DFT results

| Compound | Space group | System | Method | CH$_{3}$ adsorption energy (r2SCAN) [eV] |
|---|---|---|---|---|
| Sc3Zr2Bi3 | P63/mcm | (0001) surface | DFT-r2SCAN | -0.27 |